| formula | case | method | remark | QCC C_Q for Zn-67 [MHz] |
|---|---|---|---|---|
| amorphous InGaZnO4 of low density (5.53 g/cm³) | Zn atom (bonded to 4 O at 1.92 to 2.09 Å), defect-free, quenched sample 3 | HSE06 on r2SCAN geometries | such values missed their lab check; a learned potential made the glass | 23.1 |